Simulation summary

compound, system, method, remark, thermochemical threshold E_th(0 K) [eV]
gas-phase dissociative electron attachment e⁻ + BCl3(thf) → BCl2(thf)⁻ (rearranged) + Cl, thf: tetrahydrofuran, r2SCAN-D4//ωB97X-D3(BJ), not checked against measurements, 3.22
the gas-phase dissociative electron attachment e⁻ + CF3CH2OCF2CHF2 → CHF2CF2O + CF3CH2⁻, "parent molecule: 1,1,2,2-tetrafluoroethyl 2,2,2-trifluoroethyl ether", ωB97M-V//ωB97X-D3(BJ), not checked against measurements, 2.43
gas-phase negative ion formation via e⁻ + CuCl(CO) → Cu(CO) + Cl⁻, -, PBE0-D3(BJ)//ωB97X-D3(BJ), not checked against measurements, 1.38
the gas-phase dissociative ionization e⁻ + InH(OtBu) → InH + OtBu⁺ (rearranged) + 2 e⁻, -, CCSD(T)//ωB97X-D3(BJ), not checked against measurements, 7.90
the gas-phase dissociative electron attachment e⁻ + TiCl(NH2) → Ti(NH2)⁻ + Cl, -, PBE0-D3(BJ)//ωB97X-D3(BJ), not checked against measurements, 4.44
gas-phase dissociative ionization e⁻ + GaH2(NEtMe) → GaH(NEtMe) + H⁺ + 2 e⁻, -, CCSD(T)//ωB97X-D3(BJ), not checked against measurements, 17.11
electron-induced ion-pair dissociation of gaseous InH2(PH3) into PH3⁺ and InH2⁻, -, ωB97M-V//ωB97X-D3(BJ), not checked against measurements, 8.78
gas-phase EI fragmentation pathway Zn(OH)2 + e⁻ → [Zn(OH)]⁺ + OH + 2e⁻, -, r2SCAN-D4//ωB97X-D3(BJ), not checked against measurements, 12.95
electron-induced ion-pair dissociation of gaseous ReO2(NH2) into NH2⁺ and ReO2⁻, -, r2SCAN-D4//ωB97X-D3(BJ), not checked against measurements, 13.39
gas-phase EI fragmentation pathway SiH(SH) + e⁻ → [SiH]⁺ + SH + 2e⁻, -, r2SCAN-D4//ωB97X-D3(BJ), not checked against measurements, 12.01
gas-phase dissociative electron attachment e⁻ + Si(NMe2)(OMe) → Si(NMe2) + OCH3⁻, -, B2GP-PLYP-D3(BJ)//ωB97X-D3(BJ), not checked against measurements, 3.06
gas-phase dissociative ionization e⁻ + BH3(thf) → BH3⁺ + THF + 2 e⁻, thf: tetrahydrofuran, CCSD(T)//ωB97X-D3(BJ), not checked against measurements, 12.85
gas-phase EI fragmentation pathway AlCl(OH)2 + e⁻ → [AlCl(OH)]⁺ + OH + 2e⁻, -, r2SCAN-D4//ωB97X-D3(BJ), not checked against measurements, 12.96
gas-phase dissociative electron attachment e⁻ + GaCl2(SMe) → GaCl2 + SMe⁻, -, ωB97M-V//ωB97X-D3(BJ), not checked against measurements, 1.44
gas-phase ion-pair formation e⁻ + BMeI → BI⁻ + CH3⁺ + e⁻, -, B2GP-PLYP-D3(BJ)//ωB97X-D3(BJ), not checked against measurements, 12.24
"dissociative electron ionisation of an isolated InCl(NH3) molecule giving neutral In(NH3), Cl⁺ and 2 outgoing electrons", -, ωB97M-V//ωB97X-D3(BJ), not checked against measurements, 17.56
"dissociative electron ionisation of an isolated La(SiH3)Cl2 molecule into La(SiH3)Cl⁺, atomic chlorine and 2 outgoing electrons", -, ωB97M-V//ωB97X-D3(BJ), not checked against measurements, 11.10
gas-phase dissociative electron attachment e⁻ + NiCl2(cod) → NiCl(cod) + Cl⁻, "cod: 1,5-cyclooctadiene", ωB97M-V//ωB97X-D3(BJ), not checked against measurements, -0.83
gas-phase ion-pair formation e⁻ + Se(SiMe3)F → SeF⁻ + SiMe3⁺ + e⁻, -, B2GP-PLYP-D3(BJ)//ωB97X-D3(BJ), not checked against measurements, 7.32
gas-phase dissociative electron attachment e⁻ + SiMeCl3 → SiMeCl2⁻ + Cl, -, ωB97M-V//ωB97X-D3(BJ), not checked against measurements, 2.59
gas-phase negative ion formation via e⁻ + IrF(CO)2 → Ir(CO)2⁻ + F, -, ωB97M-V//ωB97X-D3(BJ), not checked against measurements, 2.91
TaI(g) + e⁻ → Ta⁻(g) + I(g), -, B2GP-PLYP-D3(BJ)//ωB97X-D3(BJ), "not checked against measurements; includes a large, rough spin-orbit shift; a ground state's spin is unsure; an atom's spin-orbit lowering may be too small", 2.70
O⁻ + PbCl2⁺ ion-pair channel of gas-phase PbOCl2 under electron impact, -, ωB97M-V//ωB97X-D3(BJ), not checked against measurements, 9.34
the gas-phase dissociative ionization e⁻ + MoCl5(NCO) → MoCl5 + NCO⁺ + 2 e⁻, -, r2SCAN-D4//ωB97X-D3(BJ), not checked against measurements, 13.69
gas-phase dissociative ionization e⁻ + ZnEt(SH) → Zn(SH) + C2H5⁺ + 2 e⁻, -, ωB97M-V//ωB97X-D3(BJ), not checked against measurements, 10.87
"dissociative electron ionisation of an isolated HCOF molecule giving neutral HCO, F⁺ and 2 outgoing electrons", -, B2GP-PLYP-D3(BJ)//ωB97X-D3(BJ), not checked against measurements, 22.42
the gas-phase ion-pair formation e⁻ + Pd(OH) → Pd⁺ + OH⁻ + e⁻, -, r2SCAN-D4//ωB97X-D3(BJ), not checked against measurements, 9.32
H⁻ + MoOCl⁺ ion-pair channel of gas-phase Mo(O)HCl under electron impact, -, CCSD(T)//ωB97X-D3(BJ), not checked against measurements; some of this molecule's thresholds have a large triples correction, 10.52
gas-phase dissociative electron attachment e⁻ + SiMe2Br2 → SiMe2Br + Br⁻, -, PBE0-D3(BJ)//ωB97X-D3(BJ), not checked against measurements, 0.81
"dissociative electron ionisation of an isolated SO2Cl molecule giving neutral SO2, Cl⁺ and 2 outgoing electrons", -, ωB97M-V//ωB97X-D3(BJ), not checked against measurements, 13.41
gas-phase dissociative electron attachment e⁻ + AuMe(PMe3) → Au(PMe3)⁻ (as loosely held pieces) + CH3, -, ωB97M-V//ωB97X-D3(BJ), not checked against measurements, 2.21
the gas-phase dissociative ionization e⁻ + Si(OMe)3(OCH2CF3) → Si(OMe)3 + OCH2CF3⁺ (rearranged) + 2 e⁻, -, B2GP-PLYP-D3(BJ)//ωB97X-D3(BJ), not checked against measurements, 13.23